Computed values

crystal; space group; theory; remark; energy of formation [eV per atom]
BeSe2; No. 12; DFT (r2SCAN); doubtful; -0.24
InHgF5; No. 63; PET-MAD-S 1.6 (machine-learned potential); -; -2.27
Ga2In5N3As4; No. 160; PET-OMAD-S (machine-learned potential); -; 0.07
Ba2PdSe; R-3m; MS2; doubtful: it includes the strain energy of another functional's geometry; -1.17
SnZn2SiP4; No. 82; hybrid DFT (HSE06); -; -0.32
GaTiLu; No. 129; MACE-MPA-0 (machine-learned potential); doubtful: it relaxed to a cell whose proportions differ from the given one's by over 8%; -0.43
Cu2GeS2Te; Imm2; hybrid DFT (HSE06); -; -0.35
BaInAs; P3m1; DFT (r2SCAN); -; -0.91
HfCd6O8; No. 225; OFR2; -; -1.59
Zn2AgBO4; No. 121; TPSS; doubtful: it includes the strain energy of another functional's geometry; -1.46
InAl3P2As2; Cm; DFT (LDA); doubtful: it includes the strain energy of another functional's geometry; -0.44
PbSrS2; No. 166; DFT (PBEsol); -; -1.36
TiRhGe; P63/mmc; PBEsol+SOC; -; -0.79
ZrCuGe; P-62m; DFT (PBEsol); -; -0.60
Sc4AsN3; No. 221; hybrid DFT (HSE06); doubtful: it includes the strain energy of another functional's geometry; -1.47
ZnGa2S2Te2; P1; r²SCAN+D3(BJ)-ATM; doubtful: it includes the strain energy of another functional's geometry; -0.67
Y2TeH4; No. 166; mBEEF; -; -0.89
Hg4O2TeS; No. 8; DFT (LDA); doubtful: it includes the strain energy of another functional's geometry; -0.26
Au2MoTi5; No. 115; DFT (PBEsol); -; -0.37
Al3NPSb; No. 156; DFT (PBEsol); -; -0.27
Cu2MoTiGe4; No. 99; PET-OMat-S (machine-learned potential); -; -0.17
RhAuS2; No. 166; RPA@r²SCAN; -; -0.47
Ru2Nb2CN; No. 44; DFT (PBEsol); -; -0.24
Cd4SbAsBr2; No. 82; DFT (r2SCAN); -; -0.50